LAK on r2SCAN geometries run on amorphous In-Ga oxide (In:Ga = 1:2), Ga atom (with a share of the trapped electrons; neighbours O at 1.88, 1.88 and 1.89 Å; nearest metal In at 2.61 Å; 3.06 Å from the defect) at interstitial H (charge -1; as a hydroxyl; nearest metals Ga at 2.3 Å, In at 2.5 Å, In at 2.5 Å, In at 2.8 Å and Ga at 3.1 Å) (remark: such values missed their lab check; a learned potential made the glass; metals trap two of the electrons, and in HSE06 such forms are almost never as stable as charge +1; includes a lasting rearrangement of the glass) finished: nuclear quadrupole coupling constant C_Q of ⁷¹Ga = 28.3 MHz, EFG tensor asymmetry = 0.38
HSE06 on r2SCAN geometries run on amorphous indium gallium zinc oxide with an atomic ratio of In:Ga:Zn = 2:3:1, Ga atom (bonded to 4 O; 3.75 Å from the defect) at interstitial H (charge -1; as H on metal; nearest metals In at 1.7 Å, In at 3.0 Å, Ga at 3.1 Å, Ga at 3.3 Å and Ga at 3.6 Å) (remark: such values missed their lab check; a learned potential made the glass; usually not the lowest form at this charge) finished: nuclear quadrupole coupling constant C_Q of ⁷¹Ga = 22.7 MHz
r²SCAN run on amorphous indium gallium zinc oxide with an atomic ratio of In:Ga:Zn = 1:4:1, Ga atom (bonded to 4 O; 3.79 Å from the defect) at interstitial H (charge -1; as H on metal; nearest metals In at 1.8 Å, In at 3.0 Å, Ga at 3.1 Å, Ga at 3.2 Å and Ga at 3.2 Å) (remark: such values missed their lab check; a learned potential made the glass; usually not the lowest form at this charge; includes a lasting rearrangement of the glass; the sign means little, as η is near 1) finished: nuclear quadrupole coupling constant C_Q of ⁷¹Ga = 19.3 MHz, EFG tensor asymmetry = 1
LAK on r2SCAN geometries run on a-Ga2O3, Ga atom (with a share of the trapped electrons; neighbours O at 1.92, 2.01, 2.01 and 2.11 Å; nearest metal Ga at 2.46 Å; 3.34 Å from the defect) at interstitial H (charge -1; as a hydroxyl; nearest metals Ga at 2.5 Å, Ga at 2.6 Å, Ga at 3.1 Å, Ga at 3.1 Å and Ga at 3.2 Å) (remark: such values missed their lab check; a learned potential made the glass; metals trap two of the electrons; includes a lasting rearrangement of the glass) finished: nuclear quadrupole coupling constant C_Q of ⁷¹Ga = -15.3 MHz, EFG tensor asymmetry = 0.61